Computed values

| crystal | symmetry | theory | result |
|---|---|---|---|
| MgCd$_3$Zn$_2$S$_6$ | P3m1 | HSE06 | volume 23 Å³ per atom |
| NbIr$_2$ | C2/m | PBEsol | energy of formation -0.4 eV per atom |